tetragonal BaMgAg in I4/mmm by GGA-PBEsol (remark: without LO-TO splitting) → ω_max(Γ) 216 cm^-1
orthorhombic Ti5In in Cmmm by PET-MAD-S 1.6 (machine-learned potential) (remark: without LO-TO splitting) → ω_max(Γ) 231 cm^-1
orthorhombic Ti2AlO5 in Cmcm by SevenNet-0 (machine-learned potential) (remark: without LO-TO splitting) → ω_max(Γ) 749 cm^-1
rhombohedral HfZrCS in R3m by MACE-MPA-0 (machine-learned potential) (remark: without LO-TO splitting) → ω_max(Γ) 476 cm^-1
cubic MgZrPtPd in F-43m by PET-OMAD-S (machine-learned potential) (remark: without LO-TO splitting) → ω_max(Γ) 268 cm^-1
tetragonal Sc3SiN in P4/mbm by GGA-PBEsol (remark: without LO-TO splitting) → ω_max(Γ) 538 cm^-1
rhombohedral LaIrAs2 in R-3m by PET-OMat-S (machine-learned potential) (remark: without LO-TO splitting) → ω_max(Γ) 207 cm^-1
tetragonal YTi2Ga2 in I4/mmm by GGA-PBEsol (remark: without LO-TO splitting) → ω_max(Γ) 254 cm^-1
monoclinic ordered HfS0.5Se1.5 in P2_1/m by rVV10 (remark: without LO-TO splitting) → ω_max(Γ) 281 cm^-1
orthorhombic InAl2AsSb2 in Imm2 by PET-OMat-S (machine-learned potential) (remark: without LO-TO splitting) → ω_max(Γ) 330 cm^-1
monoclinic Fe3Ni7 in C2/m by GGA-PBEsol (remark: without LO-TO splitting) → ω_max(Γ) 287 cm^-1
CdAlSbSe in R3m by GGA-PBEsol (remark: without LO-TO splitting) → ω_max(Γ) 336 cm^-1